DFT results

- Au3Co2NiO6 (C2/m, #12): r2SCAN+rVV10 (remark: not the ground state; doubtful: the cell and its end members may not have kept one structure) mixing enthalpy with respect to R-3m AuCoO2 and R-3m AuNiO2 -5.332 meV/atom